rock-salt BaO (Fm-3m); r2SCAN+D3; top Γ-point phonon frequency ν_max with the long-range dipole-dipole (LO-TO) correction: 409 cm-1; zone-centre longitudinal optic mode frequency: 409 cm-1 [experiment: zone-centre LO phonon 13.02 THz (rock salt, 300 K, inelastic neutron scattering)]
zircon-type TmPO4; r2SCAN+rVV10; top Γ-point phonon frequency ν_max with the long-range dipole-dipole (LO-TO) correction: 1200 cm-1